Simulation summary

According to optPBE-vdW, Rh2In3 in P-3m1 (remark: doubtful: it includes the strain energy of another functional's geometry) has a ΔH_f of -0.29 eV atom⁻¹.
At the PET-OMat-S (machine-learned potential) level, HfBi2 in Pnma shows a ΔH_f of -0.05 eV atom⁻¹.
According to PET-OMat-S (machine-learned potential), CoCu7 in P2/m has a ΔH_f of 0.06 eV atom⁻¹.
According to HSE06, Pd3Ni3Ag2AuGa6 in R3 has a ΔH_f of -0.36 eV atom⁻¹.